Simulation summary

r2SCAN predicts that Sc3GaAl2N6 in Amm2 (+2.4% biaxial strain in the (100) plane) has a mean atomic volume of 12.2 A^3/atom. optB88-vdW predicts that HfNCl in R$\bar{3}$m has a mean atomic volume of 17.2 A^3/atom.